Crystal  Case  Theory  Remark  Result
N-incorporated SiO₂ on the polar surfaces of 4H-SiC  O vacancy (charge 0; 2.0 Å into the amorphous SiO2 from the interface at the Si face (0001) of 4H-SiC; nearest its centre are Si at 1.5 Å, Si at 1.5 Å and O at 2.5 Å) in a stack  PBEsol on HSE06 geometries  atoms' shifts narrowly missed their lab check; one small model of the interface  initial-state Si 2p binding energy shift due to the defect, for a single atom 3.5 Å from the defect centre -0.01 eV; initial-state contribution to the defect-induced Si 2p binding-energy shift ΔEB, averaged over 2 atoms at a distance of 3.7 Å from the defect center -0.03 eV
SiO2 on Si(001)  Si dangling bond (backed by three Si, a model of the Pb1 centre) with added NH2 (charge 0; 0.6 Å into the amorphous SiO2 from the interface; nearest its centre are N at 0.3 Å, H at 1.1 Å and H at 1.1 Å) in a stack  PBEsol on HSE06 geometries  atoms' shifts narrowly missed their lab check; one small model of the interface  initial-state Si 2p binding energy shift due to the defect, for a single atom 1.5 Å from the defect centre 0.16 eV; initial-state O 1s binding energy shift due to the defect, for a single atom 2.9 Å from the defect centre 0.06 eV; initial-state O 1s binding energy shift due to the defect, for a single atom 3.1 Å from the defect centre 0.17 eV; initial-state Si 2p binding energy shift due to the defect, for a single atom 3.2 Å from the defect centre -0.14 eV; initial-state O 1s BE shift due to the defect for the atom with the lower of 2 distinct values 3.3 Å from its center -0.06 eV; mean initial-state O 1s core-electron binding energy shift (ΔCEBE) induced by the defect on 2 atoms lying 3.3 Å from its centre, the higher in value of 2 classes at that radius 0.09 eV
La-doped HfO2/SiO2 on Si(001)  Si dangling bond (backed by two Si and one O) (charge 0; spin moment 1 μB; 0.4 Å into the Si from the Si/SiO2 interface at the channel's lower face; nearest its centre are Si at 0.0 Å, O at 1.7 Å and Si at 2.4 Å) in a stack  PBEsol on HSE06 geometries  atoms' shifts narrowly missed their lab check; one small model of the interface  initial-state Si 2p binding energy shift due to the defect, for a single atom 4.3 Å from the defect centre 0.00 eV